Pb [Fm-3m] was studied in r2SCAN, where its density of states within about 0.2 eV of the Fermi energy equals 0.488 states/eV per atom and its Fermi velocity averaged over the Fermi surface equals 14.47 10⁵ m/s.
Within optB88-vdW, MoTaS4 [P-6m2, no. 187] is found to have a density of states within about 0.2 eV of the Fermi energy of 0.409 states/eV per atom.
InTe [Fm-3m, no. 225] (P = 4 GPa) was studied in PBE, where its density of states within about 0.2 eV of the Fermi energy equals 0.412 states/eV per atom.
Within PBE, MoV2TaS6 [R3, no. 146] (remark: doubtful) is found to have a density of states within about 0.2 eV of the Fermi energy of 0.531 states/eV per atom, a spin polarisation near the Fermi level of 15.27 % and a largest atomic spin magnetic moment of 1.633 μB.
Sr2RuO2S2 [Imm2] (+1% biaxial strain in the (001) plane) was studied in PBEsol (remark: doubtful: the average over energy may be far from the value at the Fermi level itself, and can even change the other way), where its density of states within about 0.2 eV of the Fermi energy equals 0.492 states/eV per atom.
Within PBE, diamond-cubic Ge [Fd-3m] is found to have a density of states within about 0.2 eV of the Fermi energy of 0.029 states/eV per atom.
Within PBE, Bi2NiCoIn2 [R3m, no. 160] (uniaxial strain ∥ [0001]: +0.75%) is found to have a density of states within about 0.2 eV of the Fermi energy of 0.785 states/eV per atom.
C54 TiSi2 [Fddd] was studied in MS2, where its density of states within about 0.2 eV of the Fermi energy equals 0.354 states/eV per atom.